Calculated properties

Q: What does DFT (r2SCAN) give for an Y atom inserted into amorphous TiO₂ (charge +3, mean over cells' lowest sites) (remark: this method missed its lab check; a learned potential made the glass)?
A: The distance from Y to its nearest atom is 2.23 Å.

Task: estimate the DFT (r2SCAN) result for a single Y atom inserted into the a-Si:H network at 10 at.% H (charge 0, mean over cells' lowest sites) (remark: this method missed its lab check; a learned potential made the glass; charge or spin leaves the guest in some cells).
Answer: distance from Y to its nearest atom 2.60 Å